First-principles data

r2SCAN gives a neutral Y self-interstitial (Y(i)) in hexagonal LuO6ScY2 (P-6m2) (cell size N_atoms = 30) a maximum atomic displacement in the host lattice of 0.488 angstrom. r2SCAN gives a neutral Ru monovacancy (v(Ru)) in tetragonal CoGaRuV (P4mm) (cell size N_atoms = 32) a maximum atomic displacement in the host lattice of 0.132 angstrom. PBEsol gives a neutral S self-interstitial (S(i)) in tetragonal Cu4KS3 (P4/mmm) (cell size N_atoms = 32) a maximum atomic displacement in the host lattice of 0.980 angstrom. r2SCAN gives a neutral Ca monovacancy (V(Ca)) in cubic Ag16Ca6N (Im-3m) (cell size N_atoms = 46) a maximum atomic displacement in the host lattice of 0.297 angstrom. r2SCAN predicts that neutral H at an interstitial site (H(i)) in orthorhombic CoFe5MnNi (Immm) (cell size N_atoms = 32) has a maximum atomic displacement in the host lattice of 0.233 angstrom. r2SCAN predicts that a neutral Sn vacancy in Ba5Sn2Bi (I4/mcm) (32-atom cell) has a maximum atomic displacement in the host lattice of 0.117 angstrom. r2SCAN gives neutral O at an interstitial site (O(i)) in tetragonal Ni2PtRh5 (I4/mmm) (cell size N_atoms = 32) a maximum atomic displacement in the host lattice of 0.170 angstrom. r2SCAN gives a neutral Ag self-interstitial (Ag(i)) in monoclinic AgAuS2 (C2/m) (cell size N_atoms = 36) a maximum atomic displacement in the host lattice of 1.334 angstrom. r2SCAN gives a neutral O self-interstitial (O(i)) in tetragonal FrLiO4W (I-4) (cell size N_atoms = 28) a maximum atomic displacement in the host lattice of 0.088 angstrom. r2SCAN gives a neutral La interstitial in LaPt3Sn (P4mm) (30-atom cell) a maximum atomic displacement in the host lattice of 1.809 angstrom. r2SCAN predicts that a neutral S self-interstitial (S(i)) in orthorhombic Pb3SSe3Sn (Pmm2) (cell size N_atoms = 32) has a maximum atomic displacement in the host lattice of 1.214 angstrom. PBEsol gives neutral O at an interstitial site (O(i)) in trigonal BIn2NP2 (P3m1) (cell size N_atoms = 24) a maximum atomic displacement in the host lattice of 0.794 angstrom. r2SCAN predicts that a neutral Cd self-interstitial (Cd(i)) in hexagonal CdO (cadmium oxide) (P6_3mc) (cell size N_atoms = 32) has a maximum atomic displacement in the host lattice of 1.196 angstrom. PBEsol predicts that a neutral O self-interstitial (O(i)) in hexagonal KO2Y (P6_3/mmc) (cell size N_atoms = 32) has a maximum atomic displacement in the host lattice of 0.540 angstrom. r2SCAN predicts that a neutral H interstitial in ZrVO4 (P2/c) (24-atom cell) has a maximum atomic displacement in the host lattice of 0.183 angstrom. r2SCAN predicts that a neutral Cl vacancy in Rb2ThCl2I4 (C2/m) (36-atom cell) has a maximum atomic displacement in the host lattice of 0.159 angstrom.